[r²SCAN] Mg6ScY (P4/mmm): per-atom electron population of the occupied Y(4d) states = 3.1, yttrium 4d band centre (filled states only, Fermi level at zero) = -1.38 eV, per-atom electron population of the occupied Sc(3d) states = 2.3, scandium 3d band centre (filled states only, Fermi level at zero) = -1.17 eV
[r²SCAN+rVV10 shifted to the HSE06 gap] C13H9NOS (P2_1): long-wavelength refractive index = 1.96, optical dielectric constant = 3.83, optical constant n at 589 nm = 2.06, long-wavelength birefringence = 0.596, birefringence at a wavelength of 589 nm = 0.706, constringence = 10
[r²SCAN] IrRh2Y4 (R-3m): V/N = 22.6 Å³/atom
[r²SCAN] GaTi2Si3 (Amm2): density of states at the Fermi energy = 0.32 per eV per atom
[r²SCAN+U] MnFr3F6 (I4/mmm): ab-plane hole mass = 14 m0, effective mass of holes in the c direction = 0.91 m0
[r²SCAN] AgY2Ge (Amm2): per-atom electron population of the occupied Y(4d) states = 2.0, yttrium 4d band centre (filled states only, Fermi level at zero) = -2.03 eV, per-atom electron population of the occupied Ag(4d) states = 9.7, silver 4d band centre (filled states only, Fermi level at zero) = -5.48 eV, per-atom electron population of the occupied Ge(4s) states = 1.4, germanium 4s band centre (filled states only, Fermi level at zero) = -8.54 eV
[r²SCAN] Pd12CaB4 (Im-3): absorption cross section per unit volume of a small sphere in water from 400 to 700 nm = 19 μm²/μm³, absorption cross section per unit volume of a small sphere in water from 700 to 1350 nm = 5.5 μm²/μm³
[r²SCAN+rVV10] Tl2Sn3Te4 (C2/m): R at λ = 450 nm = 63 %, R at λ = 550 nm = 59 %, R at λ = 633 nm = 60 %, R at λ = 650 nm = 59 %
[r²SCAN+rVV10] Bi2Se4Cl7 (P-1): mean Bi Bader volume = 20.9 Å3, mean Se Bader volume = 27.5 Å3, mean Cl Bader volume = 30.5 Å3
[r²SCAN] Cd2CuRb3F9 (C2/m): formation enthalpy = -2.59 eV/atom
[r²SCAN] In4Sr4Ba5 (I4/m): average Bader charge of Ba = 0.91 e, average Bader charge of Sr = 1.12 e, average Bader charge of In = -2.21 e
[r²SCAN+rVV10] SnInCsCl6 (P312): formation enthalpy = -1.56 eV/atom
[r²SCAN+rVV10] NpAg2Rb2Se4 (C2/m): electron DOS effective mass = 6.4 m0, conduction-band effective DOS at room temperature = 4.1e+20 per cm³, ΔE to next CB (same spin) = 0.01 eV, hole mass = 1.1 m0, hole density-of-states effective mass = 2.6 m0, 300 K effective density of valence-band states NV = 1.1e+20 per cm³
[r²SCAN+U] ZnCoTe3O8 (C2): net magnetization = 0.00 μB per atom
[r²SCAN+U] NbCrCa2O6 (P2_1/c): mean Ca Bader volume = 11.4 Å3, mean Cr Bader volume = 7.6 Å3, mean Nb Bader volume = 8.7 Å3, mean O Bader volume = 12.6 Å3
[r²SCAN+rVV10] NaYMgCl6 (P-31c): Vzz(Na) = 0.00 ×10²¹ V/m², Vzz(Y) = 2.12 ×10²¹ V/m², η of the EFG at Y = 0.00, Vzz(Mg) = -0.018 ×10²¹ V/m², η of the EFG at Mg = 0.00, absolute value of eQV_zz/h at the magnesium nucleus = 0.085 MHz
[r²SCAN] Zn2Ni9Sc (P4/mmm): absolute value of eQV_zz/h at the zinc nucleus = 0.137 MHz, max. NQR freq. (Zn) = 0.041 MHz
[r²SCAN] LaFeCoSi2 (I-4m2): shear modulus = 77.6 GPa, Young's modulus = 181 GPa, Poisson's ratio ν = 0.17, crystallographic density Dx = 6.28 g/cc, inverse volume compressibility = 90.8 GPa, universal anisotropy index A^U = 0.64
[r²SCAN] Zn11AgMg17 (Cm): average Bader charge of Mg = 1.41 e, average Bader charge of Ag = -2.51 e, average Bader charge of Zn = -1.95 e
[r²SCAN] Mn5UP3 (Pnma): U 6d partial density of states at the Fermi level per eV per U atom = 0.29, U 5f partial density of states at the Fermi level per eV per U atom = 1.16, Mn 3d partial density of states at the Fermi level per eV per Mn atom = 0.48, P 3p partial density of states at the Fermi level per eV per P atom = 0.094
[r²SCAN] ZrNbB3 (Cmcm): elastic stiffness constant C11 = 456 GPa, elastic stiffness constant C12 = 137 GPa, elastic stiffness constant C13 = 146 GPa, elastic stiffness constant C22 = 563 GPa, elastic stiffness constant C23 = 84.6 GPa, elastic stiffness constant C33 = 559 GPa
[r²SCAN] Al10Si2O19 (Pm): elastic stiffness constant C44 = 84.6 GPa, elastic stiffness constant C55 = 68.3 GPa, elastic stiffness constant C66 = 58.9 GPa, elastic stiffness constant C15 = 9.4 GPa, elastic stiffness constant C25 = 12.3 GPa, elastic stiffness constant C35 = 23.9 GPa
[r²SCAN] Al4Zn4Ba3 (I-43m): R at λ = 450 nm = 56 %, R at λ = 550 nm = 56 %, R at λ = 633 nm = 52 %, R at λ = 650 nm = 51 %
[r²SCAN] NiFe (Pmma): mean interband ε″ (800–2500 nm) = 17